## RbNaMoF6 (P312)
DFT-PBEsol results
density: 3.148 g/cm³
mean distance to the nearest neighbour: 2.094 Å
lattice constant a: 5.792 Å
mean distance from the Mo site to its 6 nearest neighbours: 1.960 Å

## In3B2Sb5 (C2/m)
DFT-r2SCAN results
density: 6.497 g/cm³
mean distance to the nearest neighbour: 2.673 Å
lattice constant a: 14.59 Å
lattice constant b: 3.436 Å
lattice constant c: 11.96 Å
β of the conventional cell: 123.8 °

## Eu2Pd2Al (Fdd2)
DFT-PBEsol results
density: 8.243 g/cm³
mean distance to the nearest neighbour: 2.741 Å
lattice constant a: 9.948 Å
lattice constant b: 15.41 Å
lattice constant c: 5.715 Å
mean distance from the Eu site to its 15 nearest neighbours: 3.379 Å

## TaAg6Al5 (Cmmm)
DFT-PBEsol results
density: 8.117 g/cm³
mean distance to the nearest neighbour: 2.679 Å
lattice constant a: 4.249 Å
lattice constant b: 13.31 Å
lattice constant c: 6.968 Å
mean distance from the Ag site to its 14 nearest neighbours: 2.980 Å

## RbBiSTe (R3m)
DFT-PBEsol results
density: 5.781 g/cm³
mean distance to the nearest neighbour: 3.036 Å
lattice constant a: 4.320 Å
lattice constant c: 24.21 Å
mean distance from the Rb site to its 6 nearest neighbours: 3.460 Å

## SrCl2 (R-3m)
HSE06+D3 results
density: 2.860 g/cm³
mean distance to the nearest neighbour: 2.929 Å
lattice constant a: 4.603 Å
lattice constant c: 30.10 Å
mean distance from the Cl site to its 3 nearest neighbours: 2.935 Å
experiment: SrCl2 (cubic, Fm-3m): density 3.05 g/cm³

## SrAgCl6 (R-3m)
DFT-r2SCAN results
density: 3.196 g/cm³
mean distance to the nearest neighbour: 2.516 Å
lattice constant a: 9.912 Å
lattice constant c: 7.476 Å
mean distance from the Sr site to its 6 nearest neighbours: 2.987 Å

## K2ScTlBr6 (R3)
DFT-PBEsol results
density: 3.807 g/cm³
mean distance to the nearest neighbour: 2.815 Å
lattice constant a: 7.853 Å
lattice constant c: 39.54 Å
mean distance from the Br site to its first shell of neighbours: 2.644 Å

## SrRhO3 (P63/mmc)
DFT-r2SCAN results
density: 6.047 g/cm³
mean distance to the nearest neighbour: 2.153 Å
lattice constant a: 5.530 Å
lattice constant c: 4.948 Å
mean distance from the Sr site to its 12 nearest neighbours: 2.861 Å

## Ti3NbO8 (Cmmm)
DFT-PBEsol results
density: 5.374 g/cm³
mean distance to the nearest neighbour: 2.083 Å
lattice constant a: 6.798 Å
lattice constant b: 9.658 Å
lattice constant c: 3.431 Å
mean distance from the Ti site to its 8 nearest neighbours: 2.093 Å

## LaFeO3 (Imma)
DFT-r2SCAN results
density: 6.668 g/cm³
mean distance to the nearest neighbour: 2.075 Å
lattice constant a: 5.525 Å
lattice constant b: 7.833 Å
lattice constant c: 5.587 Å
mean distance from the Fe site to its 6 nearest neighbours: 2.001 Å
experiment: LaFeO3 (perovskite, Pnma): density 6.631 g/cm³ (from unit-cell volume)

## BaSrMgGa2P4 (Cm)
DFT-r2SCAN results
density: 4.119 g/cm³
mean distance to the nearest neighbour: 2.573 Å
lattice constant a: 15.43 Å
lattice constant b: 3.907 Å
lattice constant c: 7.247 Å
β of the conventional cell: 108.9 °

## Sr2RhNiSi2 (P-4m2)
DFT-r2SCAN results
density: 4.539 g/cm³
mean distance to the nearest neighbour: 2.628 Å
lattice constant a: 3.980 Å
lattice constant c: 9.079 Å
mean distance from the Ni site to its 4 nearest neighbours: 2.339 Å

## Ni2RhAl5 (P2)
DFT-r2SCAN results
density: 5.550 g/cm³
mean distance to the nearest neighbour: 2.502 Å
lattice constant a: 4.563 Å
lattice constant b: 5.229 Å
lattice constant c: 4.638 Å
β of the conventional cell: 106.2 °

## Sr2ReCdO6 (Fm-3m)
DFT-r2SCAN results
density: 6.855 g/cm³
mean distance to the nearest neighbour: 2.132 Å
lattice constant a: 8.204 Å
mean distance from the Re site to its 6 nearest neighbours: 1.901 Å

## Pt2ZnSi (P21/m)
DFT-PBEsol results
density: 13.05 g/cm³
mean distance to the nearest neighbour: 2.458 Å
lattice constant a: 5.478 Å
lattice constant b: 3.495 Å
lattice constant c: 6.431 Å
β of the conventional cell: 90.40 °

## CdSn2O2Cl2 (C2/m)
r2SCAN+rVV10 results
density: 5.091 g/cm³
mean distance to the nearest neighbour: 2.319 Å
lattice constant a: 12.55 Å
lattice constant b: 3.650 Å
lattice constant c: 7.993 Å
β of the conventional cell: 126.2 °

## RbLi2InF6 (R-3)
DFT-r2SCAN results
density: 3.454 g/cm³
mean distance to the nearest neighbour: 2.065 Å
lattice constant a: 5.298 Å
lattice constant c: 19.47 Å
mean distance from the Rb site to its 6 nearest neighbours: 2.797 Å

## Cd2SnGeP2Bi2 (C2)
DFT-r2SCAN results
density: 6.305 g/cm³
mean distance to the nearest neighbour: 2.554 Å
lattice constant a: 8.666 Å
lattice constant b: 12.40 Å
lattice constant c: 6.015 Å
β of the conventional cell: 133.1 °

## C5H10N2Se2 (C2/c)
HSE06+D3 results
density: 2.240 g/cm³
mean distance to the nearest neighbour: 1.221 Å
lattice constant a: 11.37 Å
lattice constant b: 8.925 Å
lattice constant c: 7.546 Å
β of the conventional cell: 97.58 °

## C13H6F4O4Se (P212121)
rVV10 results
density: 2.092 g/cm³
mean distance to the nearest neighbour: 1.286 Å
lattice constant b: 7.354 Å
lattice constant c: 26.44 Å
mean distance from the Se site to its 2 nearest neighbours: 1.891 Å

## TaNi3AlGa (Pmm2)
DFT-r2SCAN results
density: 10.02 g/cm³
mean distance to the nearest neighbour: 2.493 Å

## Rh5NiAl6 (Cmmm)
DFT-r2SCAN results
density: 7.816 g/cm³
mean distance to the nearest neighbour: 2.547 Å
lattice constant a: 4.199 Å
lattice constant b: 12.59 Å
lattice constant c: 5.907 Å
mean distance from the Ni site to its 14 nearest neighbours: 2.721 Å

## PbClI (C2/m)
rev-vdW-DF2 results
density: 5.510 g/cm³
mean distance to the nearest neighbour: 3.008 Å
lattice constant a: 14.25 Å
lattice constant b: 4.483 Å
lattice constant c: 7.561 Å
β of the conventional cell: 112.7 °